Calculated properties

| crystal | symmetry | system | functional | remark | result |
|---|---|---|---|---|---|
| Y₆MnAs₂ | P31m | - | DFT (PBEsol) | - | density of states within about 0.4 eV of the Fermi level 0.940 states/eV per atom; spin polarisation near the Fermi level -4.30 %; largest spin moment on one atom 2.068 μB |
| Sc₄AsP₂Se | P4/mmm | - | DFT (r2SCAN) | - | bulk modulus 98 GPa |
| AuInCr4S8 | F-43m | neutral In-on-Cr antisite, 28-atom cell, from the pure elements | hybrid DFT (HSE06) | doubtful: it includes the strain energy of another functional's geometry | defect formation energy 1.4 eV |
| LaFeF₆(001) | Fm3̄m | film 8.5 angstroms in thickness | hybrid DFT (HSE06) | - | ionization energy 9.6 eV |